Calculated properties

compound  symmetry  theory  D_calc [g cm⁻³]  energy relative to competing phases [meV per atom]  measured
Bi2O3  No. 129  optB86b-vdW  9.80  95  Bi2O3 (bismite, P21/c): density = 9 g/cm³